Computed values

C12H28Cd3N30O2 (space group C2, no. 5) by DFT-HSE06 → theoretical Eg^dir 4.30 eV, theoretical band gap including spin-orbit coupling 4.23 eV
Na5CuO2Se (space group P4/mmm, no. 123) by DFT-r2SCAN → elastic shear modulus 19.2 GPa, Young modulus 49.5 GPa, negative ratio of transverse to axial strain 0.29, theoretical density 2.80 g/cm³, bulk modulus −V(∂P/∂V) 39.1 GPa, universal anisotropic index 0.90
TiNiPd (space group C2/m, no. 12) by DFT-r2SCAN (remark: metallic, and in good metals electrons carry most of the heat) → Pugh ratio (K/G) 3.12, longitudinal sound velocity vL 5.49 km/s, transverse sound velocity 2.60 km/s, vm 2.92 km/s, T_Debye 364 K, κ_min 1.0 W/(m·K)
LaAu3Te3 (space group R-3, no. 148) by r2SCAN+rVV10 → plasma energy ħω_p 0.66 eV, rms Fermi velocity ⟨v_F²⟩^(1/2) 4.64 ×10⁵ m/s, resistivity–mean free path product (ρλ) 615 ×10⁻¹⁶ Ω m², lowest plasma frequency ωp 0.20 eV, plasma frequency along the direction where it is highest 0.79 eV, ρ0λ along the best axis 437 ×10⁻¹⁶ Ω m²